First-principles data

We ran r2SCAN+rVV10 on amorphous Si-H (12 at.% H, balance Si, 2.281 g/cc) (remark: a learned potential made the glass) and found that its minimum thermal conductivity at 300 K (Cahill-Pohl model) is 1.1 W/(m·K), its glass-limit thermal conductivity from Cahill's formula for T ≫ Θ_D is 1.3 W/(m·K), its v_L is 7.56 km/s and its transverse speed of sound is 4.27 km/s.